{"compound": "the reaction CH3C* → CH3* + C* on Al/Ni-terminated NiAl(110)", "method": "r2SCAN+rVV10//rev-vdW-DF2", "remark": "the same calculation in rev-vdW-DF2 missed its lab check", "Ea from the adsorbed reactant [eV]": 1.40}
{"compound": "Tl2PdSe2", "space_group": "#55", "system": "crystal structure from r2SCAN, cell edges c, a, b in order of increasing length", "method": "DFT (PBEsol)", "remark": "without dispersion, so weakly bound layers or chains may lie too far apart; it has a gap, or nearly one, in some functional, so may be no metal", "Sharvin conductance per unit area through the (001) plane [×10¹⁵ S/m²]": 0.0568, "Sharvin conductance per unit area through the (100) plane [×10¹⁵ S/m²]": 0.0459, "Sharvin conductance per unit area through the (010) plane [×10¹⁵ S/m²]": 0.0646, "Sharvin conductance per unit area through the (110) plane [×10¹⁵ S/m²]": 0.0528, "Sharvin conductance per unit area through the (101) plane [×10¹⁵ S/m²]": 0.0552, "Sharvin conductance per unit area through the (011) plane [×10¹⁵ S/m²]": 0.0586}
{"compound": "free pair of neutral titanium and rubidium atoms", "system": "for the lowest state found, signed by the polarity of the rubidium end", "method": "scalar-relativistic r2SCAN", "electric dipole moment at an internuclear distance of 2 Å [D]": 3.83, "electric dipole moment at an internuclear distance of 2.2 Å [D]": 4.78, "electric dipole moment at an internuclear distance of 2.4 Å [D]": 5.26, "electric dipole moment at an internuclear distance of 2.6 Å [D]": 5.60, "electric dipole moment at an internuclear distance of 2.8 Å [D]": 5.88}
{"compound": "(0001)-oriented β-Si3N4 with 6.0 NH2 and 6.0 NH surface species per nm²", "system": "gain peak (mostly the antisymmetric N-H stretch of weakly hydrogen-bonded NH2 bonded to Si) in the infrared difference spectrum (after less before, reacting groups only, field normal to the surface, 20 cm-1 line width) of the step N-H* + SiMe3Cl → N-SiMe3* + HCl, 1.5 nm² supercell", "method": "r2SCAN+rVV10", "remark": "not checked against measurements; the product may have lower forms", "ΔIIR gained per cell (equal-height single line) [km/mol]": 13}